DFT results

ωB97M-V/SMD//B3LYP-D4 with no outer waters gives aqueous-phase [Sr(C5H7O2)(OH)(H2O)5] (distorted dodecahedral, singlet, ligand bound by 2 carbonyl O; ligand, in any protonation state: acetylacetonate) an intrinsic atomic orbital charge on Sr of 1.78 e, an intrinsic atomic orbital charge on the acetylacetonate ligand of -0.87 e, a mean intrinsic atomic orbital charge per water ligand of -0.02 e, an intrinsic atomic orbital charge on the hydroxide ligand of -0.80 e and an intrinsic atomic orbital charge on the most positive H of 0.423 e.